Within PW6B95-D3(BJ)//ωB97X-D3(BJ), the product complex of the gas-phase reaction HfCp2Cl2 + cyclo[NHSiH2NHSiH2] → Hf(cyclo[NSiH2NHSiH2])Cp2Cl + HCl (singlet; second reactant: a molecular model of a silazane ring of two Si; surface modeled: silicon nitride) (remark: not checked against measurements; a structure keeps a stray imaginary mode) is found to have an enthalpy at 298 K relative to the separated reactants of 31.0 kJ/mol.

One H2 molecule in hydrogenated amorphous silicon nitride (a-SiN:H, 20 at.% H, Si44N62H26 supercell) (permeation bottleneck of one glass cell, within a ring comprising 10 silicon and 10 nitrogen atoms, nearest atom of the undisturbed matrix 1.68 Å from the centre, shortest contact 1.94 Å, H to H) was studied in r2SCAN on r2SCAN+rVV10 geometries (remark: not checked against measurements; the glass is a bond-switching model), where its barrier to permeation (highest point of the easiest path through the glass, relative to the free gas) equals 0.54 eV and its barrier to diffusion (highest point of the easiest path through the glass, relative to the lowest site) equals 0.60 eV.

Within r2SCAN, an O atom (of a hydroxyl; neighbours Zn at 1.94 Å (which has 4 O), Ga at 2.02 Å (5 O); H at 0.964 Å; 0.96 Å from the defect) at interstitial H (charge -1; as a hydroxyl; nearest metals Zn at 2.4 Å, Zn at 2.4 Å, Ga at 2.5 Å, In at 2.9 Å and Ga at 2.9 Å) in low-density a-InGaZnO4 model with ρ = 5.53 g·cm⁻³ (remark: not checked against measurements; a learned potential made the glass; metals trap two of the electrons, and in HSE06 such forms are almost never as stable as charge +1; includes a lasting rearrangement of the glass; without the cell's charged background, about 0.2 eV higher per unit of positive charge; with the core hole its sign may differ) is found to have an initial-state O 1s binding-energy shift (relative to its element's mean in the defect-free film) of 0.52 eV and an initial-state O 1s binding-energy shift (relative to the same atom without the defect) of 0.77 eV.

Within r2SCAN-D4//ωB97X-D3(BJ), the gas-phase dissociative electron attachment e⁻ + SiMe(OEt)3 → SiMe(OEt)2⁻ + OEt (remark: not checked against measurements; a structure keeps a stray imaginary mode) is found to have a thermochemical threshold energy at 0 K of 3.89 eV.

the aqueous conversion of [Cu(C2F3O2)(H2O)5]⁺ (octahedral, doublet, ligand bound by 1 carboxyl O) to [Cu(C2F3O2)(H2O)4]⁺ (square pyramidal, doublet, ligand bound by 1 carboxyl O) (balanced by liquid water; ligand, in any protonation state: trifluoroacetate) was studied in r2SCAN-D4/SMD//B3LYP-D4 with no outer waters (remark: not checked against measurements), where its standard Gibbs energy change at 25 °C equals 0.8 kJ/mol.

Within r2SCAN+rVV10, the reaction [C2H3O2]* + Ru(C6H6)(chd) → [C2H3O2]Ru(C6H6)* + chd (Ru(C6H6)(chd) = (benzene)(1,3-cyclohexadiene)ruthenium) at a full inhibitor layer of acetic acid (bound by AcOH + OH* → C2H3O2* + H2O; 3.4 per nm²), less one molecule per cell, on amorphous SiO2 with 4.1 OH per nm² (1.45 nm² cell) (remark: not checked against measurements; one patch of a glass that a learned potential made; other bonds change too; the slab has a lower form) is found to have a reaction energy (from the separated reactants to the separated products) of 0.36 eV.

Within PW6B95-D3(BJ)//ωB97X-D3(BJ), the reaction of SiHCl3 with Si2H6 to form SiH3SiHCl2 and SiH3Cl in the gas phase (remark: not checked against measurements) is found to have an activation enthalpy at 298 K (from separated reactants, singlet path) of 220.8 kJ/mol.

Within r2SCAN, orthorhombic LuRhIn (Pnma) (r²SCAN meta-GGA geometry, axes labelled c, a, b from longest to shortest) is found to have a mean Fermi velocity of 5.46 ×10⁵ m/s.

Substitutional Ce on the Al site in alpha-Al2O3 (R-3c) (N_defect = 1e20 cm^-3, charge state +1, free-carrier scattering omitted) was studied in r2SCAN + T-matrix and Boltzmann transport (remark: this method missed its lab check on dopants that give free carriers; the defect's scattering is probably a little low), where its mean phonon-defect scattering rate from the force-constant change alone (2 THz) equals 0.81 ns⁻¹, its mean phonon-defect scattering rate from the force-constant change alone (3 THz) equals 4.7 ns⁻¹, its mean phonon-defect scattering rate from the force-constant change alone (4 THz) equals 20 ns⁻¹, its mean phonon-defect scattering rate from the force-constant change alone (6 THz) equals 180 ns⁻¹, its mean phonon-defect scattering rate from the force-constant change alone (8 THz) equals 170 ns⁻¹ and its mean phonon-defect scattering rate from the force-constant change alone (12 THz) equals 180 ns⁻¹.

Within r2SCAN, an O atom (bonded to 3 In and 1 Zn; 2.80 Å from the defect) at an O vacancy (charge 0; the missing O was bonded to 3 In and 1 Zn; nearest metals In at 1.7 Å, In at 1.9 Å, Zn at 2.2 Å, In at 2.7 Å and In at 3.5 Å) in amorphous In-Ga-Zn oxide (In:Ga:Zn = 5:1:3) (remark: such values missed their lab check; a learned potential made the glass; the sign means little, as η is near 1) is found to have a quadrupole coupling C_Q of ¹⁷O of 1.44 MHz and a field-gradient asymmetry η of 0.96.

Within ωB97M-V/SMD//B3LYP-D4 with no outer waters and a literature proton hydration energy, the loss of H⁺ from [In(OH)(H2O)5]²⁺ to form [In(OH)2(H2O)4]⁺ in aqueous solution (remark: this method missed its lab check; the method's mean absolute error on like measurements is 4.1 log units) is found to have a pKa at 25 °C of 0.7 and a standard Gibbs energy of reaction at 25 °C of 4.1 kJ/mol.

gaseous GaH3(py) (name: trihydrido(pyridine)gallium) was studied in r2SCAN-D4//ωB97X-D3(BJ) (remark: not checked against measurements), where its vertical ionization energy equals 9.13 eV, its adiabatic ionization energy equals 8.26 eV, its vertical electron affinity equals 0.30 eV, its adiabatic electron affinity equals 0.73 eV and its anion vertical detachment energy equals 0.91 eV.

The reaction Cl* + H* → HCl(g) (recombinative desorption) with one atom from each of two neighbouring top atoms that aren't dimerised (SiH-Cl and SiH-H) on otherwise hydrogen-covered germanium (001)-(2×1) surface with a silicon top layer (cell cross-section 2.56 nm² parallel to the surface) was studied in rev-vdW-DF2//r2SCAN+rVV10 (remark: r2SCAN+rVV10 missed its lab check on barriers; a lower path may exist), where its activation barrier equals 1.94 eV and its reverse barrier (from the adsorbed products) equals 1.11 eV.

Within harmonic transition-state theory on RPBE//rev-vdW-DF2, the reaction MoH2Cp2* + H* → MoHCp2* + H2* on Mo(110) precovered with 11.4 H per nm² (1.75 nm² cell) (remark: an adsorbed state may be short-lived; the barrier may be far too high, as the path may not begin at the reactant's lowest pose; may be too fast, as any rise to the separated fragments isn't counted) is found to have a log10 of the forward rate constant in s⁻¹ (200 °C, per site at unit coverages) of -16.8, a log10 of the forward rate constant in s⁻¹ (300 °C, per site at unit coverages) of -11.4 and a log10 of the forward rate constant in s⁻¹ (400 °C, per site at unit coverages) of -7.6.

Within ωB97M-V//ωB97X-D3(BJ), the gas-phase dissociation ZnMe(iBu) → ZnMe + iBu (remark: not checked against measurements) is found to have a bond dissociation energy at 0 K of 3.00 eV.

Within B2GP-PLYP-D3(BJ)//ωB97X-D3(BJ), the gas-phase dissociation c-Si6H12 → H11Si6 (SMILES [SiH]1[SiH2][SiH2][SiH2][SiH2][SiH2]1) + H (parent molecule: cyclohexasilane) (remark: not checked against measurements) is found to have a bond dissociation energy at 0 K of 3.51 eV.

Hf(NH2)I2* dissociation to Hf(NH2)I* + I* on the HfN(100) surface exposing both Hf and N was studied in harmonic transition-state theory on RPBE//rev-vdW-DF2, where its log10 of the forward rate constant in s⁻¹ (200 °C) equals 11.4, its log10 of the forward rate constant in s⁻¹ (300 °C) equals 11.5 and its log10 of the forward rate constant in s⁻¹ (400 °C) equals 11.6.

Within LAK, H substituting for O in an orthorhombic Hf0.5Zr0.5O2 stack between TiN(111) electrodes with 5.6 nm⁻² excess O (interface 1, 8.0 Å between the site and the outermost electrode plane, in o-phase Hf0.5Zr0.5O2, nearest neighbours 2 Hf and 1 Zr, 6.3·10¹³ cm⁻²) (remark: one site in one model; the defect moves or rebonds away from this site; includes another atom's leaving its site; not checked against measurements) is found to have a formation energy at the electrode's Fermi level (against H2 molecules and O2 molecules) of 5.16 eV.

bulk solid Ru(GeCl3)2(CO)4 (crystallizing as discrete molecules in P21, with Z = 4 for the primitive cell) was studied in rev-vdW-DF2, where its density equals 2.460 g/cm³ and its lattice constant along the unique axis equals 12.441 Å.

the gas-phase dissociative electron attachment e⁻ + Ir(MeCp)(C2H4) → Ir(C2H4) + MeCp⁻ was studied in B2GP-PLYP-D3(BJ)//ωB97X-D3(BJ) (remark: not checked against measurements), where its thermochemical threshold energy at 0 K equals 2.48 eV.

Within r2SCAN+rVV10, a 3-atom silver nucleus on the graphene surface (most stable 3D or vertical isomer) is found to have a shortest Ag-Ag distance within the cluster of 2.62 Å, a shortest distance to a surface C atom of 2.46 Å, a net Bader charge on the cluster of 0.51 e, a net Hirshfeld spin moment on the cluster of 0.3 μB and an adhesion energy against the free cluster frozen in this shape (positive if bound) of 0.98 eV.

Within RPBE, a zinc adatom on tantalum (110) (remark: the same calculation in r2SCAN+rVV10 missed its lab check on barriers) is found to have a hopping diffusion barrier in the easiest direction of 0.139 eV.

Y_Al at the ISF on the (111) plane in cubic Al (Fm-3m) was studied in r2SCAN (VASP), where its relaxation volume (far from the fault) equals 18.1 Å³.

the gas-phase reaction WCl5 + cyclo[NHSiH2NHSiH2] → W(cyclo[NSiH2NHSiH2])Cl4 + HCl (second reactant: a molecular model of a silazane ring of two Si; surface modeled: silicon nitride) was studied in ωB97X-D3(BJ), where its W-Cl distance (reacting bond in the first reactant) equals 2.30 Å, its W-Cl Mayer bond order (reacting bond in the first reactant) equals 1.10 and its Hirshfeld charge on the W in the first reactant equals 0.51 e.

Within HSE06-D3(BJ)//r2SCAN+rVV10, the etch step (*Si)(*SiH)2Si(OH) + H2O(g) + NH3(g) → (*Si)(*SiH)Si(OH)2 + *SiH2 + NH3(g) (H2O breaking the Si-Si chain bond, with NH3 as the proton's relay) on Si(110), with one H on each top Si atom (1.25 nm² cell) (remark: its k-points omit Γ, so the gap may be too wide) is found to have a calculated gap of the thin slab with its surface states (before the step) of 2.51 eV, a highest occupied level of the slab (before the step, relative to vacuum) of -5.63 eV, a lowest unoccupied level of the slab (before the step, relative to vacuum) of -3.12 eV, a calculated gap of the thin slab with its surface states (at the transition state) of 2.33 eV, a calculated gap of the thin slab with its surface states (after the step, with any gaseous product gone) of 2.50 eV and a highest occupied level of the slab (after the step, with any gaseous product gone, relative to vacuum) of -5.33 eV.

Within RPBE//rev-vdW-DF2, the reaction CHCHCHCCCHO* → CCHCHCCCHO* + H* on Ir(211) is found to have an activation barrier from the adsorbed reactant of 0.84 eV.

Within rev-vdW-DF2, the band of the O-H stretch of hydrogen-bonded OH bonded to two Hf (one mode per cell) at the reacting site after the step O-H* + HfCl4 → O-HfCl3* + HCl on hydroxylated m-HfO2(-111) with 2.3 terminal and 2.3 bridging OH groups per nm² (cell covering 1.3 square nanometres) (remark: not checked against measurements; the product may have lower forms) is found to have an infrared intensity (per cell, field normal to the surface) of 26 km/mol.

An O atom (bonded to 1 In and 3 Zn; to 1 In and 4 Zn without the defect; 2.48 Å from the defect) at an O vacancy holding one H (charge +1; as H on metal; the missing O was bonded to 2 In and 2 Zn; nearest metals Zn at 1.8 Å, In at 2.2 Å, In at 2.4 Å, Zn at 2.6 Å and Zn at 3.0 Å) in amorphous In-Zn mixed oxide with a molar In-to-Zn ratio of 1:3 was studied in r2SCAN (remark: not checked against measurements; a learned potential made the glass; without the cell's charged background, about 0.2 eV higher per unit of positive charge; with the core hole its sign may differ), where its initial-state O 1s binding-energy shift (relative to its element's mean in the defect-free film) equals -0.06 eV and its initial-state O 1s binding-energy shift (relative to the same atom without the defect) equals 0.10 eV.

gaseous Nb(OEt)3 (name: triethoxoniobium) was studied in binary-encounter-Bethe (BEB) theory on Hartree-Fock orbitals with an ωB97M-V threshold (remark: not checked against measurements; Hartree-Fock's electronic state may differ from DFT's), where its electron-impact ionization rate coefficient (Maxwellian electrons, kT = 2 eV) equals 2.3e-15 m³/s, its electron-impact ionization rate coefficient (Maxwellian electrons, kT = 3 eV) equals 9.6e-15 m³/s, its electron-impact ionization rate coefficient (Maxwellian electrons, kT = 5 eV) equals 4.2e-14 m³/s and its electron-impact ionization rate coefficient (Maxwellian electrons, kT = 10 eV) equals 1.8e-13 m³/s.

The reaction butanal → C4H8O* (in which its C bonds to the surface's N) on bare TiN(100) (1.16 nm² cell, gas at 10 Pa) was studied in transition-state theory on optB88-vdW//r2SCAN+rVV10 (remark: r2SCAN+rVV10 missed its lab check on sticking probabilities; the path was followed in a higher electronic state; with estimated vibrations), where its log10 of the rate constant of the reaction from the adsorbed state in s⁻¹ (250 °C) equals 7.7.

Within rev-vdW-DF2 + harmonic transition-state theory, inward hopping of H at the Si termination of CoSi2(111) (H areal density 2.0 nm⁻², initial state: most stable surface site, final state: most stable subsurface site no deeper than 2.58 Å, no tunneling) (remark: not checked against measurements; the thin clean slab is slightly more stable with its upper planes slid) is found to have a log10 of the rate constant in s⁻¹ (200 °C) of -0.7, a log10 of the rate constant in s⁻¹ (300 °C) of 1.7 and a log10 of the rate constant in s⁻¹ (400 °C) of 3.4.

Substitutional Al on the In site in InN (direction-averaged value for charge-neutral defects) was studied in HSE06 (partly with r2SCAN force constants) + T-matrix and Boltzmann transport (remark: the same calculation in r2SCAN missed its lab check), where its lattice thermal conductivity at 300 K (1e17 defects/cm³) equals 132 W/(m K), its lattice thermal conductivity at 300 K (1e18 defects/cm³) equals 130 W/(m K), its lattice thermal conductivity at 300 K (1e19 defects/cm³) equals 114 W/(m K), its lattice thermal conductivity at 300 K (1e20 defects/cm³) equals 72.5 W/(m K) and its lattice thermal conductivity at 300 K (1e21 defects/cm³) equals 28.8 W/(m K).